DFT results

- Σ67 (972)[-111] symmetric tilt grain boundary in bcc W: r2SCAN shortest W-W distance 2.51 Å